Calculated properties

[r2SCAN+rVV10] Cl-passivated Si(111), reaction Si2H6(g) + Cl* → SiH3* + SiH3Cl(g) (exchange with a surface group; the two bonds swap partners) at a surface Si atom, periodic cell with a 1.15 nm² cross section: difference in surface-normal dipole per cell, reacted surface without any gaseous product minus the step's starting surface (positive towards the vacuum) = 0.12 e Å
[r2SCAN+rVV10] α-cristobalite SiO2 cut along the (101) plane and hydroxylated to 4.9 Q³ Si–OH groups per nm², etch step (*O)SnF3 + HCl(g) → *OH + SnClF3(g) (HCl breaking the last Sn-O back bond; once the site has reacted with 2 HF; Sn in place of the reacting Si atom; the site also has a dative bond to *OH), periodic slab with a lateral area of 1.63 nm²: shift in the out-of-plane dipole per cell relative to the pre-step surface (positive toward vacuum, after reaction and loss of any volatile product) = 0.63 e Å
[r2SCAN+rVV10] β-Si3N4(0001) with 6.0 OH and 6.0 NH per nm², etch step (*N)2(*NH)Si(OH) + HCl(g) → (*N)(*NH)SiCl(OH) + *NH (HCl breaking the Si-N back bond (to *N)), 1.50 nm² cell (remark: the surface is metastable, as it has a lower form): change in outward dipole moment per cell from the initial surface to the adsorbed products = 0.31 e Å
[r2SCAN+rVV10] (2×1) Si0.5Ge0.5(100) with one hydrogen atom chemisorbed on each atom of the surface dimers, etch step (*Si)2Ge(OH)2 + H2O(g) + H2O(g) → (*Si)Ge(OH)3 + *SiH + H2O(g) (H2O breaking the Ge-Si back bond, with a second H2O as the proton's relay; once the site has reacted with 1 H2O), at the Ge atom initially bonded to two O (1.79, 1.81 Å) and two Si (2.40, 2.41 Å), 2.40 Å bond cleaved, 1.22 nm² surface cell (remark: one random arrangement of the alloy): change in outward dipole moment per cell from the initial surface to the transition state = 0.15 e Å, transition-state Hirshfeld charge of the reacting silicon atom = -0.08 e, transition-state Hirshfeld charge of the reacting germanium atom = 0.42 e, shift in the out-of-plane dipole per cell relative to the pre-step surface (positive toward vacuum, after reaction and loss of any volatile product) = 0.09 e Å